With PET-MAD-S 1.6 (machine-learned potential), we obtain for Li2AgSb [Cmcm, No. 63] ((001)-plane biaxial strain: +2.4%) an elastic strain energy of 3.635 meV atom⁻¹ and an average in-plane stress (σxx + σyy)/2 (tensile > 0) of 1.112 GPa. Calculations on Ge2BiGaTe5 [P3m1, No. 156] (-4.5% (0001) biaxial strain, out-of-plane dimension fixed) with DFT-LDA yield an elastic strain energy of 37.74 meV atom⁻¹ and an average in-plane stress (σxx + σyy)/2 (tensile > 0) of -5.679 GPa. With DFT (PBE), we obtain for a two-dimensional structure of As4P3Br3 (εxx = +2.4%, other strain components zero, x ∥ shortest lattice vector) an elastic strain energy of 3.299 meV atom⁻¹ and a uniaxial membrane stress (negative in compression) of 0.999 N/m. With PET-OMat-S (machine-learned potential), we obtain for PdAuBi8 [C222, No. 21] ((100)-plane biaxial strain: -3%) an elastic strain energy of 12.40 meV atom⁻¹ and an average in-plane stress (σxx + σyy)/2 (tensile > 0) of -2.355 GPa. With PET-OMat-S (machine-learned potential), we obtain for thortveitite-type Mg2As2O7 (uniaxially strained by -1% along [100]) an elastic strain energy of 0.362 meV atom⁻¹ and a uniaxial stress σ (positive in tension) of -0.928 GPa. With PET-MAD-S 1.6 (machine-learned potential), we obtain for Hf3Zr3CN5 [Cm, No. 8] (uniaxially strained by +3% along [100]) an elastic strain energy of 12.89 meV atom⁻¹ and a uniaxial stress σ (positive in tension) of 11.42 GPa. Calculations on HfZrNb2O8 [Pmm2, No. 25] ((001)-plane biaxial strain: +2.25%) with DFT (PBE) yield an elastic strain energy of 17.95 meV atom⁻¹ and an average in-plane stress (σxx + σyy)/2 (tensile > 0) of 11.48 GPa. Calculations on PbO [Pmn2_1, No. 31] (+1.6% (010) biaxial strain, out-of-plane dimension fixed) with DFT-LDA (remark: doubtful) yield an elastic strain energy of 5.163 meV atom⁻¹ and an average in-plane stress (σxx + σyy)/2 (tensile > 0) of 2.792 GPa. With DFT (PBE), we obtain for ordered ZnSe0.5Te0.5 [R3m, No. 160] (-3% (0001) biaxial strain, out-of-plane dimension fixed) an elastic strain energy of 19.66 meV atom⁻¹ and an average in-plane stress (σxx + σyy)/2 (tensile > 0) of -4.085 GPa. With MACE-MPA-0 (machine-learned potential), we obtain for Ru5Ir [R32, No. 155] (uniaxially strained by -3% along [11-20]) an elastic strain energy of 25.52 meV atom⁻¹ and a uniaxial stress σ (positive in tension) of -19.36 GPa. Calculations on InGa5N6 [P3m1] (-1.5% biaxial strain in the (0001) plane) with PET-OMat-S (machine-learned potential) yield an elastic strain energy of 6.361 meV atom⁻¹ and an average in-plane stress (σxx + σyy)/2 (tensile > 0) of -5.663 GPa. Calculations on LiAsF6 [R-3, No. 148] (under uniaxial strain of -3% in the [11-20] direction, other dimensions fixed) with DFT (PBEsol) yield an elastic strain energy of 1.441 meV atom⁻¹ and a uniaxial stress σ (positive in tension) of -1.081 GPa. With SevenNet-0 (machine-learned potential), we obtain for Ga6AsN5 [P31m, No. 157] (+1.6% (0001) biaxial strain, out-of-plane dimension fixed) an elastic strain energy of 4.754 meV atom⁻¹ and an average in-plane stress (σxx + σyy)/2 (tensile > 0) of 3.384 GPa. Calculations on Mn6SnGeC2 [P4/mmm] (+3% uniaxial strain along [001], other dimensions held) with SevenNet-0 (machine-learned potential) yield an elastic strain energy of 9.031 meV atom⁻¹ and a uniaxial stress σ (positive in tension) of 8.117 GPa. Calculations on ordered NbS0.75Se1.25 [P3m1, No. 156] ((0001)-plane biaxial strain: -3%) with GFN1-xTB (tight binding) yield an elastic strain energy of 11.22 meV atom⁻¹ and an average in-plane stress (σxx + σyy)/2 (tensile > 0) of -3.928 GPa. With PET-OMat-S+D3(BJ) (machine-learned potential), we obtain for ordered Mg0.5Zn0.5O [P4/mmm, No. 123] ((001)-plane biaxial strain: -3%) an elastic strain energy of 18.27 meV atom⁻¹ and an average in-plane stress (σxx + σyy)/2 (tensile > 0) of -10.89 GPa. With MACE-MPA-0 (machine-learned potential), we obtain for Rh2Cu [I4/mcm] (+1.5% biaxial strain in the (100) plane) an elastic strain energy of 0.006 meV atom⁻¹ and an average in-plane stress (σxx + σyy)/2 (tensile > 0) of -0.332 GPa. With DFT (PBEsol), we obtain for RbCuTiN2 [P-4m2] (+1.5% uniaxial strain along [001], other dimensions held) an elastic strain energy of 1.082 meV atom⁻¹. With PET-OMat-S (machine-learned potential), we obtain for Na2BiSbO6 [R3, No. 146] ((0001)-plane biaxial strain: +0.5%) an elastic strain energy of 0.516 meV atom⁻¹ and an average in-plane stress (σxx + σyy)/2 (tensile > 0) of 1.138 GPa. Calculations on Mo2Sn3S10 [C2/m] (+1.2% uniaxial strain along [010]) with rev-vdW-DF2 yield an elastic strain energy of 1.063 meV atom⁻¹ and a uniaxial stress σ (positive in tension) of 1.286 GPa. With MACE-MPA-0 (machine-learned potential), we obtain for ScInAl2O6 [R3, No. 146] ((11-20)-plane biaxial strain: +2%) an elastic strain energy of 7.330 meV atom⁻¹ and an average in-plane stress (σxx + σyy)/2 (tensile > 0) of 5.532 GPa. With DFT (PBE), we obtain for SnGeSi4 [P3m1, No. 156] (uniaxially strained by -0.75% along [1-100]) an elastic strain energy of 0.510 meV atom⁻¹ and a uniaxial stress σ (positive in tension) of -0.935 GPa. Calculations on rutile SnO2 ((001)-plane biaxial strain: +1%) with rigid-ion Morse (force field) yield an elastic strain energy of 3.011 meV atom⁻¹ and an average in-plane stress (σxx + σyy)/2 (tensile > 0) of 3.957 GPa. With DFT-LDA, we obtain for Cs2YAsSe [P-6m2, No. 187] (+2% (0001) biaxial strain, out-of-plane dimension fixed) an elastic strain energy of 7.654 meV atom⁻¹ and an average in-plane stress (σxx + σyy)/2 (tensile > 0) of 1.569 GPa. With Stillinger-Weber (force field), we obtain for ordered ZnS0.5Se0.5 [R3m, No. 160] (under uniaxial strain of +2.25% in the [1-100] direction, other dimensions fixed) an elastic strain energy of 4.079 meV atom⁻¹ and a uniaxial stress σ (positive in tension) of 2.669 GPa. Calculations on Ge8Si7C [Cm, No. 8] (uniaxially strained by -2.4% along [001]) with PET-OMat-S (machine-learned potential) yield an elastic strain energy of 5.164 meV atom⁻¹ and a uniaxial stress σ (positive in tension) of -3.297 GPa. With PET-OMat-S (machine-learned potential), we obtain for WO3 [Im-3, No. 204] (sheared by +5.4% between the [001] and [110] axes) an elastic strain energy of 9.454 meV atom⁻¹ and a shear stress of 3.723 GPa. Calculations on In6P3As2Sb [P3m1, No. 156] ((0001)-plane biaxial strain: -1.5%) with PW91 yield an elastic strain energy of 4.549 meV atom⁻¹ and an average in-plane stress (σxx + σyy)/2 (tensile > 0) of -1.725 GPa. With MACE-MPA-0 (machine-learned potential), we obtain for PdNi6 [R-3, No. 148] (sheared by +1.5% between the [1-100] and [0001] axes) an elastic strain energy of 0.583 meV atom⁻¹ and a shear stress of 1.078 GPa. With PET-MAD-S 1.6+D3(BJ) (machine-learned potential), we obtain for In3GaSe3S [P3m1, No. 156] (+2% (0001) biaxial strain, out-of-plane dimension fixed) an elastic strain energy of 6.602 meV atom⁻¹ and an average in-plane stress (σxx + σyy)/2 (tensile > 0) of 1.845 GPa. Calculations on Ga2NAs [P3m1, No. 156] ((0001)-plane biaxial strain: +2.4%) with DFT (PBEsol) yield an elastic strain energy of 10.52 meV atom⁻¹ and an average in-plane stress (σxx + σyy)/2 (tensile > 0) of 4.041 GPa. Calculations on HfTa2C2Si [P3m1] (+3% shear strain between [0001] and [1-100]) with PET-OMat-S (machine-learned potential) yield an elastic strain energy of 1.734 meV atom⁻¹ and a shear stress of 1.730 GPa.